DFT results

formula  space group  case  theory  result
Nb3ZrC4  R-3m  biaxially strained by +3% in the (0001) plane  PBE  density of states within about 0.2 eV of the Fermi energy 0.361 states/eV per atom; strain energy per atom 34.38 meV/atom; mean in-plane normal stress in the tension-positive convention 15.22 GPa
ordered W0.25Mo0.75N  P63mc  -  PET-MAD-S 1.6 (machine-learned potential)  lowest zone-center optical phonon frequency (negative if imaginary) -186.5 cm^-1
SnCdO3  C2/m  biaxially strained by -3% in the (001) plane  PBEsol  electron effective mass m* 0.17 mₑ
Ti2Nb2Co5Ni  P4/mmm  -  PBE  net magnetization 0.4 μ_B/atom